Computed values

Formula; Case; Functional; Remark; Result
the gas-phase dissociative electron attachment e⁻ + Hf(NiPr2)(OMe)3 → Hf(OMe)3 + NiPr2⁻; -; PBE0-D3(BJ)//ωB97X-D3(BJ); not checked against measurements; thermochemical threshold energy at 0 K 3.18 eV
amorphous In-Ga-Zn oxide (In:Ga:Zn = 1:1:4); "O atom (neighbours Zn at 1.90 Å (which has 4 O), Zn at 1.95 Å (4 O), Zn at 1.97 Å (4 O), Zn at 2.10 Å (4 O); 3.32 Å from the defect) at an O vacancy with one H 2.2 Å away (charge 0; as H on metal; the missing O was bonded to 4 Zn; the metals nearest to the vacant site are Zn at 1.5 Å, Zn at 2.3 Å, Zn at 2.9 Å, Zn at 3.1 Å and Zn at 3.2 Å)"; HSE06 on r2SCAN geometries; "a learned potential made the glass; it may ionize in a larger cell; this form is never the stable one in HSE06"; "net s spin on the atom (in its PAW sphere) 0.006 electrons; net p spin on the atom (in its PAW sphere) 0.029 electrons"